Calculated properties

wurtzite aluminum nitride, complex formed by an aluminum vacancy defect and a gallium atom occupying an aluminum lattice site, charge 0, spin 3/2, about Cs symmetry, nucleus: Al with 4 N at 1.86 to 1.89 Å, 3.76 Å from the atom with the most spin, mean of 2 alike by PBEsol on HSE06 geometries (remark: the isotropic part lacks core polarization) -> isotropic ²⁷Al HFCC -6.93 MHz, ²⁷Al anisotropic hyperfine constant b (A∥ = a + 2b) 0.43 MHz
gaseous PtO(OH), name: hydroxooxoplatinum by G0W0@ωB97X-D3(BJ)//ωB97X-D3(BJ) (remark: not checked against measurements) -> ionisation energy of occupied level 1, counted from the highest, degenerate levels grouped 10.3 eV, ionisation energy of occupied level 2, counted from the highest, degenerate levels grouped 10.4 eV, ionisation energy of occupied level 3, counted from the highest, degenerate levels grouped 10.5 eV, ionisation energy of occupied level 4, counted from the highest, degenerate levels grouped 11.5 eV, ionisation energy of occupied level 5, counted from the highest, degenerate levels grouped 11.8 eV, ionisation energy of occupied level 6, counted from the highest, degenerate levels grouped 12.8 eV
m-zirconium dioxide, complex formed by a gallium atom occupying a zirconium lattice site and a fluorine atom occupying an oxygen lattice site, charge +1, spin 1/2, on the O site with 3 Zr at a mean 2.09 Å, about C1 symmetry, nucleus: Zr with 7 O at 2.04 to 2.33 Å, 2.33 Å from the atom with the most spin by DFT-HSE06 (remark: a lower, rearranged state exists) -> ⁹¹Zr quadrupole coupling constant CQ -38.2 MHz, asymmetry parameter η 0.37, spin density integrated over the atom's Voronoi cell -0.010 electrons, PAW-sphere s spin population of the atom -0.002 electrons, site-projected net spin of p character (PAW sphere) -0.001 electrons, d contribution to the site's PAW-sphere spin magnetisation -0.007 electrons
splitting of surface-bound Al(CH3)2Cl into surface-bound Al(CH3)2 and Cl on the Al/Co-terminated (110) face of CoAl already carrying 6.6 CH3 adsorbates per square nanometer, A = 0.91 nm² by r2SCAN+rVV10//rev-vdW-DF2 (remark: the same calculation in rev-vdW-DF2 missed its lab check on clean surfaces' barriers; the barrier may be too high, as the path starts above the reactants' lowest state; the saddle has no imaginary mode on a rigid slab; the layer rearranges into a higher form than its reference, and a lower one may exist; any barrier to entering the layer is left out; the slab's lower magnetic state isn't used) -> Ea,app (from the gas-phase reactant) 0.08 eV
unsupported 6-cation-layer Hf0.5Zr0.5O2 (001) slab cleaved from the antipolar Pbca phase, indexed with a 10.0 × 5.2 × 5.1 Å unit cell, Hf and Zr alternating plane by plane, unpassivated faces, 2 Gd at Hf sites plus 1 vacant O site per 53 Å² cell, dopants in the next-to-outermost cation layer by r2SCAN+rVV10 (remark: this method missed its lab check; includes a lasting rearrangement of the host; the doped film is only metastable with the dopants in the middle; includes a rearrangement of a face with the dopants in the middle) -> seg. energy w.r.t. mid-slab (favorable if negative) -0.637 eV per Gd
interstitial C atom close to the interface between Al2O3 and 4H-SiC(0001), 1.0 Å into the amorphous Al2O3 from interface 1, the Si face, (0001), of 4H-SiC against Al2O3, bonded to 1 O + 1 Si at charge +2, bonded to 1 Al + 1 H + 1 O + 1 Si at charge -2 by HISS (remark: one site in one model; includes a wider rearrangement of the stack; the defect moves or rebonds away from this site; the same calculation in HSE06 missed its lab check) -> U_eff (q = 0) 0.73 eV
adlayer of CuCp on Al/Cu-terminated θ-CuAl2(101), A = 1.41 nm² by rev-vdW-DF2 (remark: not checked against measurements) -> E_f per adsorbate at 0.7 nm⁻² (average, referenced to Cu(s), CH4(g) and H2(g)) 5.10 eV, E_f per adsorbate at 1.4 nm⁻² (average, referenced to Cu(s), CH4(g) and H2(g)) 5.16 eV, E_f per adsorbate at 3.6 nm⁻² (average, referenced to Cu(s), CH4(g) and H2(g)) 5.51 eV, E_f per adsorbate at 4.3 nm⁻² (average, referenced to Cu(s), CH4(g) and H2(g)) 5.66 eV
Ir(100) slab with a SiH adsorbate layer, A = 1.19 nm² by rev-vdW-DF2 (remark: a forced packing, past saturation) -> work function Φ at 14.3 nm⁻² 3.88 eV
Pd_5 on O-terminated TiN(111), O filling every site of the next N layer, no reaction with the surface by RPBE (remark: the same calculation in r2SCAN+rVV10 missed its lab check; an idealized termination) -> total energy difference, heaped or upright configuration minus flat-lying configuration -1.36 eV
amorphous Si3N4 surface with 4.3 NH2 and 4.3 NH groups per nm², N atom (in a molecule with no bond to the surface; bonded to 2 H and C; accepting an H bond from N, donating 2 H bonds to N) of intact adsorbed aniline, at a coverage of 0.86/nm² by PBEsol ΔSCF on r2SCAN+rVV10 geometries (remark: not checked against measurements; one small patch, and a learned potential made the glass; the surface is metastable, as it has a lower form) -> N 1s BE shift (ref. N bonded to 2 H and C in PhNH2 gas) -2.49 eV
F adsorbed on clean Si(111)-2×2 (adatom and rest-atom structure), 1.3 atoms/nm², reaction 1/2 F2(g) → F(surface), cell area 1.53 nm² by HSE06//r2SCAN+rVV10 (remark: r2SCAN+rVV10 missed its lab check on metals) -> integral reaction energy at this coverage, averaged from zero coverage -4.77 eV
rutile titania [P4_2/mnm, #136], technetium atom occupying a titanium lattice site, charge +2, spin 1/2, about C2 symmetry, nucleus: O with 3 Ti at 1.93 to 1.97 Å, 5.45 Å from the atom with the most spin, mean of 4 alike by DFT-HSE06 -> isotropic hyperfine interaction with the oxygen-17 nucleus -1.68 MHz, anisotropic ¹⁷O hyperfine coupling constant b (A∥ = a + 2b) -0.09 MHz, ¹⁷O nuclear quadrupole coupling e²Qq/h 1.71 MHz, asymmetry parameter η 0.80, spin density integrated over the atom's Voronoi cell 0.001 electrons
the gas-phase ion-pair formation e⁻ + YCl2(NMe2) → YCl(NMe2)⁺ + Cl⁻ + e⁻ by ωB97M-V//ωB97X-D3(BJ) (remark: not checked against measurements) -> thermochemical reaction threshold ΔE(0 K) 7.57 eV
reaction SiH3Cl* → SiH3* + Cl* on Ru/Si-terminated CsCl-type RuSi(110) with 6.2 CO per nm² preadsorbed, A = 0.97 nm² by rev-vdW-DF2 (remark: this method missed its lab check on clean surfaces' barriers) -> Ea,app (from the gas-phase reactant) -0.26 eV, transition-state energy relative to that on the clean surface, both referenced to the gas phase 0.63 eV
a single F adatom on bare RuAl(110) by transition-state theory on RPBE with rev-vdW-DF2's prefactor (remark: the same calculation in r2SCAN+rVV10 missed its lab check on barriers; only a scale, as the barrier is under 3 kT) -> adatom hop rate per path along the easy diffusion direction at 25 °C 1.1e+12 s⁻¹, adatom hop rate per path along the easy diffusion direction at 100 °C 1.3e+12 s⁻¹, adatom hop rate per path along the easy diffusion direction at 250 °C 1.6e+12 s⁻¹, adatom hop rate per path along the easy diffusion direction at 400 °C 1.8e+12 s⁻¹
titanium disilicide [Cmcm, #63], solute Co atoms, element-rich limits at μi = μi(pure element) or where a vacancy formation energy reaches zero, other compounds neglected by PBEsol on r2SCAN geometries (remark: the same calculation in r2SCAN missed its lab check) -> Ti-rich equilibrium activation enthalpy of diffusion via V_Si, with its most stable site as the zero of energy 1.57 eV, activation energy for Si-vacancy-mediated diffusion at equilibrium under Si-rich conditions, referenced to the most stable site 2.83 eV
a-InGaO (In:Ga = 1:5), O atom (bonded to 1 In and 2 Ga; 3.26 Å from the defect) at an O vacancy holding one H (charge +1; as H on metal; the missing O was bonded to 3 Ga; nearest metals Ga at 1.8 Å, Ga at 2.0 Å, Ga at 2.1 Å, Ga at 3.1 Å and Ga at 3.6 Å) by DFT-r2SCAN (remark: such values missed their lab check; a learned potential made the glass) -> ¹⁷O C_Q 5.75 MHz, electric field gradient asymmetry parameter 0.28
ordered Hf0.5Zr0.5O2 [Pc, #7], complex formed by a tungsten atom occupying a hafnium lattice site and a lanthanum atom occupying a zirconium lattice site, polar orthorhombic phase, Hf and Zr in alternate (001) planes, charge -3, spin 1, about C1 symmetry, nucleus: La with 8 O at 2.22 to 2.65 Å, part of the defect, 3.66 Å from the atom with the most spin by DD-PBE0 on HSE06 geometries -> spin density integrated over the atom's Voronoi cell 0.009 electrons
zinc-blende Si0.5Ge0.5, chromium atom occupying a silicon lattice site, ordered alloy, q = 0, S = 1, approximately Td symmetry by DFT-HSE06 (remark: may be spin-contaminated) -> net unpaired spin on all chromium atoms combined 3.56 electrons, net unpaired spin on all germanium atoms combined -1.16 electrons, net unpaired spin on all silicon atoms combined -0.41 electrons
amorphous phase of In-Ga-Zn-O with 5:1:3 cation stoichiometry, O atom (bonded to 3 In and 1 Zn; 3.33 Å from the defect) at an O vacancy (charge +2; the missing O was bonded to 2 In and 2 Zn; nearest metals In at 2.1 Å, Zn at 2.4 Å, In at 2.6 Å, Zn at 2.8 Å and Zn at 2.8 Å) by DFT-r2SCAN (remark: not checked against measurements; a learned potential made the glass; includes a lasting rearrangement of the glass; without the cell's charged background, about 0.2 eV higher per unit of positive charge; with the core hole its sign may differ) -> O 1s binding energy shift in the initial-state approximation, relative to the O mean in the pristine film 0.26 eV, initial-state oxygen 1s core-electron binding energy minus that of the same atom without the defect -0.03 eV
hydrogen interstitial defect in a-Ga-Zn-O, Ga/Zn = 5/1 by HISS (remark: a learned potential made the glass; the activation energy is too high, to judge by measurements) -> inter-sample standard deviation of the long-range activation barrier for migration from the deepest site, charge state +1 0.28 eV
gas-phase ligand exchange Ta((CH3)3CN)(N(CH3)2)3 + BH3 → TaH((CH3)3CN)(N(CH3)2)2 + BH2N(CH3)2 by r2SCAN-D4//ωB97X-D3(BJ) (remark: not checked against measurements) -> enthalpy change of the reaction at 298 K -77.3 kJ mol⁻¹
a-GaZnO (Ga:Zn = 2:1), O atom (bonded to 2 Ga and 1 Zn; 2.34 Å from the defect) at interstitial H (charge -1; as a hydroxyl; nearest metals Ga at 2.4 Å, Ga at 2.6 Å, Ga at 2.9 Å, Zn at 3.0 Å and Ga at 3.1 Å) by HSE06 on r2SCAN geometries (remark: such values missed their lab check; a learned potential made the glass; metals trap two of the electrons) -> ¹⁷O C_Q 5.12 MHz
amorphous phase of In-Ga-Zn-O with 1:1:2 cation stoichiometry, Ga atom (bonded to 4 O; 3.72 Å from the defect) at interstitial H (charge -1; as H on metal; nearest metals Zn at 1.6 Å, Ga at 1.7 Å, Ga at 3.5 Å, In at 3.5 Å and In at 3.6 Å) by LAK on r2SCAN geometries (remark: such values missed their lab check; a learned potential made the glass; usually not the lowest form at this charge; the sign means little, as η is near 1) -> ⁷¹Ga quadrupolar coupling constant C_Q 15.6 MHz
Ge-doped AlSb (F-43m, 5.4×10²⁰ cm⁻³, 3.12% of Al sites substituted), periodic impurity array (q = 0), undoped r2SCAN+rVV10 latt. params., w/o SOC by TASK on r2SCAN geometries (remark: not checked against measurements) -> calculated doping-induced change in the separation of the host-like conduction and valence band edges 0.011 eV
tungsten [Im-3m, #229], substrate-free layer, 1.12 nm thick, parallel to the (110) plane, 5 atomic layers thick, top surface covered by an ordered oxygen overlayer at 7 atoms nm⁻² by DFT-r2SCAN -> z(O) − z(highest film atom) 1.16 Å, d_min(O_ads–W) 2.01 Å
titanium aluminide [P4/mmm, #123], Cl randomly substituted for Al, 5.9 defects per 100 lattice sites, i.e. 12% of the Al sublattice, static lattice, directionally averaged by LDA + Kubo-Greenwood on PBEsol geometries (remark: many defects may have changed form on relaxing) -> ρ_res 70.0 μΩ-cm, residual resistivity per unit defect concentration 12 μΩ cm per % of sites
uncovered InAs (110) crystal face, etch step Br2(g) → Br (on 1 As) + Br (on 1 In) (Br2 breaking its Br-Br bond), in-plane cell area of 1.57 nm² by r2SCAN+rVV10 (remark: the saddle may be that of another motion; so low a frequency is only rough) -> lower bound on the magnitude of the TS imaginary frequency 37 cm⁻¹
4H-silicon carbide, complex formed by an interstitial hydrogen atom and a beryllium atom occupying a silicon lattice site, 4H polytype, charge -1, on the Si site with 4 C at 1.89 to 1.90 Å, atom: C with 1 Be at 1.79 Å and 3 Si at 1.85 Å, 1.8 Å from the defect by r2SCAN ΔSCF (remark: such values missed their lab check) -> C 1s core-level shift relative to the same site in the perfect crystal -1.15 eV, C 1s core-level binding energy shift relative to the average over C sites in the perfect crystal -1.13 eV, initial-state contribution to the C 1s core-level shift relative to the same site in the perfect crystal -1.18 eV, final-state contribution to the C 1s core-level shift relative to the same site in the perfect crystal 0.03 eV
bond-breaking step CH3CH2OH* → CH3CHOH* + hydrogen adatom on molybdenum (110) with a preadsorbed (CH3)3CN density of 2.9 nm⁻², A = 1.75 nm² by harmonic transition-state theory on r2SCAN+rVV10//rev-vdW-DF2 (remark: the same calculation in rev-vdW-DF2 missed its lab check on clean surfaces' barriers) -> log10 kf(200 °C) in s⁻¹ 5.7, log10 kf(300 °C) in s⁻¹ 6.8, log10 kf(400 °C) in s⁻¹ 7.6, log10 of the reverse rate coefficient in s⁻¹ per surface site at 300 °C, for unit coverages of the reacting species 1.3
a shorted capacitor of polar (Pca21) HfO2 (001) between Mo(110) electrodes, 8 cation planes thick, bcc Mo strained to fit the film, abrupt single-domain model, polarization counted from cubic fluorite, with 1/2 O added and 1/2 H added for each outermost cation at its top interface, polarized toward the top interface, planes counted from the interface that the polarization points away from by r2SCAN+rVV10 (remark: not checked against measurements) -> DOS at the Fermi level in cation layer 7 0.0048 per eV per cation, DOS at the Fermi level in cation layer 8 0.075 per eV per cation
reaction Hf(CH3O)(MeCp)2(CH3)* + H* → Hf(CH3O)(MeCp)2* + CH4* on Hf/N-terminated HfN(100) by harmonic transition-state theory on r2SCAN+rVV10//rev-vdW-DF2 (remark: the same calculation in rev-vdW-DF2 missed its lab check on barriers; the barrier may be far too high, as the path may not begin at the reactant's lowest pose) -> lg(kf/s⁻¹) at 200 °C, site-normalised, unit coverages -15.2, lg(kf/s⁻¹) at 300 °C, site-normalised, unit coverages -10.5, lg(kf/s⁻¹) at 400 °C, site-normalised, unit coverages -7.3, log10 of the reverse rate coefficient in s⁻¹ per surface site at 300 °C, for unit coverages of the reacting species -7.8